DFT results

Q: What does TASK give for a regular N atom (as a self-trapping site) near the interface of SiO2 on Si3N4 (distance to interface 2 = 6.2 Å, in a-Si3N4, Si coordination number 3) (remark: one site in one model; one charge is only metastable; the glass itself may hold the carrier; the carrier is trapped on other atoms nearby; the same calculation in HSE06 missed its lab check)?
A: The transition level above valence band of amorphous Si3N4 (+1/0) is -0.51 eV.